Compound & Space group & System & Theory & Remark & Result \\
\hline
Ta3CrSe8 & P-6m2 & neutral He interstitial, 36-atom cell & rVV10 & not the ground state & maximum host-atom displacement 0.182 Å \\
diyttrium carbide & - & slab cut parallel to the (001) plane, ~8 Å thick, outermost Y replaced by Sc & MS0 & - & work function Φ 2.84 eV \\